Simulation summary

Task: estimate the DD-r²SCAN result for a Ta_{Hf}-Si_{Hf} pair in ordered Hf0.5Zr0.5O2 [Pc] (ordered alloy, lowest-energy configuration for each charge state) (remark: not checked against measurements).
Answer: V_rel (q = -1, EF = VBM) 2.2 Å³, relaxation volume ΔV_rel of the -1 charge state, Fermi energy at the conduction band edge 0.1 Å³, linear strain dependence of the formation energy under in-plane biaxial tension on (001), defect charge -1, Fermi level pinned at the valence band edge -162 meV/% and strain derivative of the defect formation energy under uniaxial tension along [100], charge state -1, Fermi level at the VBM -68 meV/%

Task: estimate the ωB97M-V/C-PCM//B3LYP-D4 with no outer waters result for the displacement of H2O from [Bi(C2H8N2)(H2O)5]³⁺ by C2H8N2 to form [Bi(C2H8N2)2(H2O)4]³⁺ in aqueous solution (ligand, in any protonation state: ethylenediamine) (remark: the same calculation in ωB97M-V/SMD missed its lab check).
Answer: decadic logarithm of the complexation constant at 25 °C 16.4

Q: What does HSE06 give for an O atom (bonded to 1 Si at 1.60 Å and 1 Hf at 2.06 Å with an angle of 103°; 2.6 Å from the defect's centre; 0.9 Å into the amorphous SiO2 from the interface) at interstitial H (charge -1; 1.1 Å into the orthorhombic HfO2 from the interface) in a stack of amorphous SiO2 with an orthorhombic HfO2(100) overlayer (remark: one small model of the interface)?
A: The IAO atomic charge of oxygen in the electronic ground state is -0.88 e.

Task: estimate the r²SCAN-D4/SMD//B3LYP-D4 result for the aqueous cleavage of the Si-N bond of Si(OH)F2-NHSiH3 (a cluster model of silicon nitride) by two HF (3 further explicit waters, etchant at 1 mol/L, its parts already together, associative path) (remark: this method missed its lab check; no saddle was found, so a constrained structure stands in for it).
Answer: Gibbs free energy change from the isolated reactants to transition state 3 (silicon–nitrogen bond scission) at 25 °C -9.1 kJ mol⁻¹

Q: What does GGA-PBEsol give for the band of the O-H stretch of weakly hydrogen-bonded OH bonded to Si (one mode per cell) at the reacting site after the step O-H* + O-Si(nPr)Cl2* → (O)2Si(nPr)Cl* + HCl (earlier: Si(nPr)Cl3 binds at O-H and loses Cl as HCl) on amorphous SiO2 with 4.1 OH per nm² (1.5 nm² cell) (remark: such values missed their lab check in r2SCAN+rVV10; one small patch, and a learned potential made the glass; the product may have lower forms)?
A: The harmonic wavenumber is 3606 cm^-1.

Task: estimate the r²SCAN on r²SCAN+rVV10 geometries result for intact adsorbed ZnEt2 on W(110) (clean surface) (coverage 0.88 × 10¹⁴ cm⁻²) (remark: at best metastable, as a reacted form is lower).
Answer: electron work function (EWF) with adsorbate 4.38 eV

Task: estimate the rev-vdW-DF2 result for the band of the C-O stretch of CO bonded to W (the lower in wavenumber of 2 such; 2 modes per cell) at the reacting site before the step W(CO)5* → W(CO)4* + CO* (earlier: W(CO)6 dissociates at its bond to CO) on Ru(0001) (clean) (computational cell 1.0 nm² in area) (remark: such values missed their lab check in r2SCAN+rVV10).
Answer: intensity-weighted ⟨ν̃_harm⟩ 1995 cm^-1

Q: What does GGA-PBEsol give for polar orthorhombic (Pca21) Hf0.5Zr0.5O2 with Sc on 3.12% of the cation sites and H on 1.56% of the anion sites (stress-free, one quasi-random Zr16Hf15ScO63H cell, single domain, axis 1 the long one and 3 along the polarization as counted from fluorite) (remark: not checked against measurements)?
A: The piezoelectric constant e33 is -1.36 C m⁻², the piezoelectric constant e31 is -1.47 C m⁻², the piezoelectric constant e32 is -1.54 C m⁻², the piezoelectric constant e15 is -0.24 C m⁻² and the piezoelectric constant e24 is 0.69 C m⁻².